Simulation summary

With DFT (LDA), we obtain for Pt2 S1 Se4 Ta1 Te1 [Cm, No. 8] (remark: doubtful: it includes the strain energy of another functional's geometry) an energy relative to the composition-weighted average of TaPt2Se5Te and TaPt2S5Te in their Cm forms of 2.701 meV atom⁻¹.
Calculations on Ag2Ga4As2SeS3 [C2] with DFT-PBEsol (remark: doubtful: the gap is so narrow that the bands may be crossed or inverted) yield a computed bandgap energy of 0.0 eV.
Calculations on the (10-10) Au1 Sb1 Yb1 surface [P63mc, No. 186] (t_film = 12.1 Å) with DFT-r2SCAN (remark: doubtful: the average over energy may be far from the value at the Fermi level itself, and can even change the other way) yield a density of states within about 0.2 eV of the Fermi energy of 2.231 states/eV per atom.
With BEEF-vdW, we obtain for Mo3 S2 Se6 Ti1 [P3m1, No. 156] a density of states within about 0.4 eV of the Fermi energy of 0.174 states/eV per atom.
With DFT-PBEsol, we obtain for Al1 Co1 Ru1 Ti1 [F-43m, No. 216] a lowest ω_opt(Γ) (< 0 if imaginary) of 248.0 cm⁻¹.
Calculations on a Ga-for-Pt substitution in L12 MnPt3 (1 in every 24 substituted) with r2SCAN-L (remark: doubtful: it includes the strain energy of another functional's geometry) yield a substitution energy of -1.0 eV.
With PET-OMAD-S (machine-learned potential), we obtain for In1 Sn4 Sr1 [Immm, No. 71] a heat of formation of -0.3 eV atom⁻¹.
Calculations on NbGa [I41/amd] with DFT-r2SCAN yield a density of states within about 0.2 eV of the Fermi energy of 0.263 states/eV per atom.
With MACE-MPA-0 (machine-learned potential), we obtain for a neutral O vacancy (site 1 of 2) in Ca3TaO6 [R-3] (40-atom cell, from the pure elements) a formation energy of -1.2 eV.
With N12, we obtain for Cd1 Hg2 Se4 Sn1 [Pmn21, No. 31] an effective mass of electrons of 0.37 m_e.
Calculations on the (010) surface of Sr2GeO4 [Fddd] (7.8 Å film) with DFT-PBEsol yield an ionization potential (IP) of 5.4 eV.
With DFT-r2SCAN, we obtain for the (11-20) Co1 Pt3 surface [R-3m, No. 166] (t_film = 4.1 Å) a work function Φ of 4.8 eV.
With DFT-r2SCAN, we obtain for Al1 Cu2 Pt3 Ti4 [Amm2, No. 38] (remark: doubtful: it includes the strain energy of another functional's geometry) an energy relative to the composition-weighted average of Ti2CuAl2 and Ti2CuPt2 in their I4mm forms of -44.31 meV atom⁻¹.
Calculations on Rb2ZrBrCl5 [I4mm] with DFT-PBEsol yield a maximum zone-centre vibrational frequency of the computational cell of 317.3 cm⁻¹ and an energy relative to the composition-weighted average of Rb2ZrBr6 and Rb2ZrCl6 in their Fm-3m forms of 1.949 meV atom⁻¹.
With r2SCAN+D3(BJ), we obtain for the (0 1 0) Hf1 Pd1 Si1 surface [P21/m, No. 11] (t_film = 7.8 Å) a work function Φ of 4.4 eV.
With DFT-r2SCAN, we obtain for Cl substituting for S (next to 4 Ba and 2 La) in Ba5La3S8 [R-3m] (1 in 16) a substitution energy of 0.7 eV.
With SCAN, we obtain for Al6 Nb1 Ti1 [P4/mmm, No. 123] a computed bandgap energy of 0.0 eV.
Calculations on Al3BNP3 [Cm] with DFT-HSE06 yield a shortest interatomic distance of 1.605 Å.
Calculations on Au1 La1 Si1 [Cmcm, No. 63] with DFT-r2SCAN yield an a-axis length of 4.368 Å, a lattice constant b of 7.552 Å, a c-axis length of 8.518 Å, a density ρ of 8.604 g/cm^3, an average nearest-neighbour interatomic distance of 2.778 Å and an Au–neighbour distance averaged over the 3 closest atoms of 2.520 Å.
With DFT-r2SCAN, we obtain for a neutral Nb vacancy defect (site 1 of 2) in N4 Nb3 Zr1 [P-6m2, No. 187] (32-atom simulation cell) an average outward displacement of the defect's nearest neighbors of 0.068 Å and a maximum host-atom displacement of 0.087 Å.
Calculations on the (0 1 0) C6 Nb2 Ta3 V1 surface [C2/m, No. 12] (t_film = 9.3 Å) with BEEF-vdW yield a work function Φ of 4.0 eV.
With MACE-MPA-0 (machine-learned potential), we obtain for a vanadium-for-Hf substitution in Cr1 Hf2 N6 Zr3 [P-3m1, No. 164] (1 in every 6 substituted) a substitution energy of 1.7 eV.
Calculations on Ag4Sn2Se5 [C2/m] with r2SCAN-L yield a density of states within about 0.4 eV of the Fermi energy of 0.481 states/eV per atom.
With DFT (LDA), we obtain for the (100) surface of TiPdAu2 [Pmmn] (9.4 Å film) (remark: doubtful: it includes the strain energy of another functional's geometry) a specific surface energy of 1.9 J/m^2.